DFT results

| Compound | Case | Theory | Remark | Lower limit of log10 of the uptake rate on W(110) over that on Si3N4 (150 °C) | Lower limit of log10 of the uptake rate on W(110) over that on Si3N4 (250 °C) | Lower limit of log10 of the uptake rate on W(110) over that on Si3N4 (350 °C) | Upper limit of log10 of the uptake rate on W(110) over that on Si3N4 (150 °C) | Upper limit of log10 of the uptake rate on W(110) over that on Si3N4 (250 °C) | Upper limit of log10 of the uptake rate on W(110) over that on Si3N4 (350 °C) |
|---|---|---|---|---|---|---|---|---|---|
| bare W(110) versus amorphous Si$_{3}$N$_{4}$ with 4.3 NH$_{2}$ and 4.3 NH per nm² | initial uptake of trichloro(cyclopentadienyl)hafnium after the inhibitor acetic acid (100 Pa; a layer with a one-molecule gap in each cell wherever it stays), precursor at 10 Pa | transition-state theory on optB88-vdW//r²SCAN+rVV10 (no better than guessing on published processes) | r2SCAN+rVV10 missed its lab check on sticking probabilities; first steps on ideal surfaces, not a film's selectivity; one patch of a glass that a learned potential made; the limits are for a further step that takes 1 s or no time; the slab has a lower form; this approach missed its lab check on selectivity; uptake on Si3N4 may be too low; uptake on W(110) is rough | -34.7 | -22.5 | -20.7 | -18.8 | -14.9 | -12.3 |